Simulation summary

compound & space group & functional & remark & net magnetization [μ_B/atom] \\
\hline
Ca5MnCl12 & C2/m & r2SCAN+U+rVV10 & the magnetic order is undecided & 0.28 \\
Zn6GeO8 & P-42m & r²SCAN & - & 0.00 \\
MgNa$_{2}$Si & P6$_{3}$/mmc & r2SCAN+rVV10 & - & 0.00 \\
InMg$_{2}$N & P6$_{3}$/mmc & r²SCAN & - & 0.00 \\
CdN$_{4}$W$_{2}$Zn & P3m1 & r2SCAN+rVV10 & - & 0.00 \\
B$_{2}$CoFe$_{5}$ & Amm2 & r²SCAN & - & 1.83 \\
ClLaTe & P4/nmm & HSE06 & - & 0.00 \\
AsPb$_{2}$S & R$\bar{3}$m & r2SCAN+rVV10 & - & 0.00 \\
Be$_{2}$IrW & Fm$\bar{3}$m & SCAN & - & 0.33 \\
La2Te5 & Cmcm & r2SCAN+rVV10 & - & 0.00 \\
B$_{6}$LaNbV & Amm2 & r²SCAN & the magnetic order is undecided & 0.00 \\
Cd$_{9}$Cs$_{8}$Te$_{15}$ & Cm & r2SCAN+rVV10 & - & 0.00 \\
BHf$_{2}$PtRh$_{5}$ & I4mm & r²SCAN & - & 0.00 \\
Br$_{4}$H$_{2}$SeZn$_{4}$ & Cmc2$_{1}$ & HSE06 & - & 0.00 \\
Ba$_{3}$Ca$_{12}$Nb$_{16}$O$_{48}$Rb & Fm$\bar{3}$ & r²SCAN & - & 0.00 \\
Al3BS6 & Pc & r²SCAN & - & 0.00 \\